First-principles data

crystal  symmetry  theory  result
BaAg2In4  Cmmm  r2SCAN  avg. Bader vol. (Ba) 28.8 Å^3; avg. Bader vol. (Ag) 26.2 Å^3; avg. Bader vol. (In) 26.2 Å^3
Zr3CuGa3  C2/m, #12  r2SCAN  avg. Bader vol. (Zr) 16.2 Å^3; avg. Bader vol. (Cu) 16.1 Å^3; avg. Bader vol. (Ga) 20.5 Å^3
Ir4InB4  P42/n, #86  r2SCAN  avg. Bader vol. (Ir) 17.6 Å^3; avg. Bader vol. (In) 17.7 Å^3; avg. Bader vol. (B) 7.1 Å^3
Mg2Pd8Ag  C2/m, #12  r2SCAN  avg. Bader vol. (Mg) 5.4 Å^3; avg. Bader vol. (Pd) 17.8 Å^3; avg. Bader vol. (Ag) 15.2 Å^3
In2Se3  P-3m1, #164  r²SCAN+rVV10  avg. Bader vol. (In) 17.2 Å^3; avg. Bader vol. (Se) 31.6 Å^3
BaB2Br8  C2/c, #15  r²SCAN+rVV10  avg. Bader vol. (Ba) 27.9 Å^3; avg. Bader vol. (B) 4.5 Å^3; avg. Bader vol. (Br) 37.0 Å^3
YCu4P2  P42/mnm  r2SCAN  avg. Bader vol. (Y) 14.1 Å^3; avg. Bader vol. (Cu) 12.0 Å^3; avg. Bader vol. (P) 18.0 Å^3
Cr4Rh4Ir5  I4/m, #87  r2SCAN  avg. Bader vol. (Cr) 9.5 Å^3; avg. Bader vol. (Rh) 14.8 Å^3; avg. Bader vol. (Ir) 16.2 Å^3
SrAuGe  P-6m2, #187  r2SCAN  avg. Bader vol. (Sr) 19.4 Å^3; avg. Bader vol. (Au) 30.5 Å^3; avg. Bader vol. (Ge) 25.9 Å^3
Sc2IrGa  P4/mmm  r2SCAN  avg. Bader vol. (Sc) 10.5 Å^3; avg. Bader vol. (Ir) 27.4 Å^3; avg. Bader vol. (Ga) 21.4 Å^3
RbLiP2O6  Fdd2, #43  r2SCAN  avg. Bader vol. (Rb) 27.8 Å^3; avg. Bader vol. (Li) 3.0 Å^3; avg. Bader vol. (P) 2.9 Å^3; avg. Bader vol. (O) 17.7 Å^3
Mg2IrGa3  R-3m, #166  r2SCAN  avg. Bader vol. (Mg) 6.2 Å^3; avg. Bader vol. (Ir) 27.8 Å^3; avg. Bader vol. (Ga) 19.4 Å^3
K3Sr2US6  C2/m, #12  r²SCAN+rVV10  avg. Bader vol. (K) 21.5 Å^3; avg. Bader vol. (Sr) 18.9 Å^3; avg. Bader vol. (U) 18.6 Å^3; avg. Bader vol. (S) 35.3 Å^3
MoF3  R-3c  r²SCAN+U  avg. Bader vol. (Mo) 12.8 Å^3; avg. Bader vol. (F) 14.7 Å^3
Sr7CaCoFe7O24  R3m, #160  r²SCAN+U  avg. Bader vol. (Sr) 14.9 Å^3; avg. Bader vol. (Ca) 11.9 Å^3; avg. Bader vol. (Co) 7.0 Å^3; avg. Bader vol. (Fe) 6.6 Å^3; avg. Bader vol. (O) 11.7 Å^3
ZrTaRu2Si2  Pm  r2SCAN  avg. Bader vol. (Zr) 12.7 Å^3; avg. Bader vol. (Ta) 14.1 Å^3; avg. Bader vol. (Ru) 17.6 Å^3; avg. Bader vol. (Si) 14.5 Å^3
Sr2Al2O5  Ima2, #46  r2SCAN  avg. Bader vol. (Sr) 15.4 Å^3; avg. Bader vol. (Al) 3.6 Å^3; avg. Bader vol. (O) 14.8 Å^3
Rh4Ir5  I4/mmm  r2SCAN  avg. Bader vol. (Rh) 13.1 Å^3; avg. Bader vol. (Ir) 14.7 Å^3
Ce4UO10  I4/m, #87  r²SCAN+U  avg. Bader vol. (Ce) 15.3 Å^3; avg. Bader vol. (U) 14.8 Å^3; avg. Bader vol. (O) 12.6 Å^3
K3TaF8  P63mc  r2SCAN  avg. Bader vol. (K) 18.7 Å^3; avg. Bader vol. (Ta) 8.5 Å^3; avg. Bader vol. (F) 14.8 Å^3
Sn3As2Te6  R-3m  r²SCAN+rVV10  avg. Bader vol. (Sn) 24.9 Å^3; avg. Bader vol. (As) 22.0 Å^3; avg. Bader vol. (Te) 34.9 Å^3
Pd3Au2Bi2  C2/m, #12  r2SCAN  avg. Bader vol. (Pd) 17.3 Å^3; avg. Bader vol. (Au) 20.7 Å^3; avg. Bader vol. (Bi) 20.8 Å^3
MnPd4Pt2  P1  r2SCAN  avg. Bader vol. (Mn) 10.4 Å^3; avg. Bader vol. (Pd) 15.2 Å^3; avg. Bader vol. (Pt) 17.0 Å^3
Sc4RhGa3  P4/mmm  r2SCAN  avg. Bader vol. (Sc) 11.6 Å^3; avg. Bader vol. (Rh) 24.7 Å^3; avg. Bader vol. (Ga) 24.6 Å^3
Ni3Bi2Se2  R-3m  r2SCAN  avg. Bader vol. (Ni) 13.0 Å^3; avg. Bader vol. (Bi) 24.6 Å^3; avg. Bader vol. (Se) 22.5 Å^3
Y4Ni4Al  C2/m, #12  r2SCAN  avg. Bader vol. (Y) 16.8 Å^3; avg. Bader vol. (Ni) 23.0 Å^3; avg. Bader vol. (Al) 14.9 Å^3
Zr2IrGa3  Cm, #8  r2SCAN  avg. Bader vol. (Zr) 14.7 Å^3; avg. Bader vol. (Ir) 24.0 Å^3; avg. Bader vol. (Ga) 17.0 Å^3
Sr3Pd2Zn9  Immm, #71  r2SCAN  avg. Bader vol. (Sr) 18.6 Å^3; avg. Bader vol. (Pd) 22.2 Å^3; avg. Bader vol. (Zn) 19.5 Å^3
Rh3CuZn4  I4/mmm, #139  r2SCAN  avg. Bader vol. (Rh) 16.4 Å^3; avg. Bader vol. (Cu) 12.2 Å^3; avg. Bader vol. (Zn) 10.8 Å^3
Ba4CePd3O12  C2/m, #12  r2SCAN  avg. Bader vol. (Ba) 23.3 Å^3; avg. Bader vol. (Ce) 14.7 Å^3; avg. Bader vol. (Pd) 10.7 Å^3; avg. Bader vol. (O) 13.2 Å^3
La3Ag8Zn3  C2/m, #12  r2SCAN  avg. Bader vol. (La) 23.0 Å^3; avg. Bader vol. (Ag) 22.0 Å^3; avg. Bader vol. (Zn) 17.2 Å^3
CuZnPu2O8  Cmmm, #65  r²SCAN+U  avg. Bader vol. (Cu) 9.3 Å^3; avg. Bader vol. (Zn) 9.2 Å^3; avg. Bader vol. (Pu) 14.1 Å^3; avg. Bader vol. (O) 12.5 Å^3